Computed values

rev-vdW-DF2//r²SCAN+rVV10 predicts that the reaction HF(g) → HF(surface, split or whole) on initially clean α-Al$_{2}$O$_{3}$(1-102) surface after adsorption of 0.8 HF molecules per nm² (A = 1.22 nm² per surface cell) (remark: not checked against measurements) has a mean energy of reaction for building up this coverage from zero of -2.08 eV.

RPBE//r²SCAN+rVV10 predicts that the reaction H(surface) + HCl(g) → Cl(surface) + H2(g) on Ge(111), with one H on each top Ge atom, after replacing 7.2 H per nm² by Cl (1.25 nm² cell) (remark: r2SCAN+rVV10 missed its lab check on metals) has a mean energy of reaction for building up this coverage from zero of -0.39 eV and a mean energy change of the reaction on going from 4.8 nm⁻² to this coverage of -0.26 eV.